Simulation summary

crystal & method & remark & Schottky barrier height for electrons [eV] & Schottky barrier height for holes [eV] \\
\hline
PdGa/CdTe(110) & r2SCAN with HSE06 band edges & this method failed its lab check & 0.23 & 1.02 \\
Au$_{5}$Sn/GaN(0001) & r2SCAN with HSE06 band edges & this method failed its lab check & 0.79 & 2.36 \\
Co$_{2}$B(110)/hexagonal CdS(10-10) & r2SCAN+rVV10 with HSE06 band edges & this method failed a lab check: a barrier's change between two metals on one substrate & 0.41 & 1.78 \\
Pd$_{3}$P/Si(111) & r2SCAN with HSE06 band edges & this method failed its lab check & 0.64 & 0.48 \\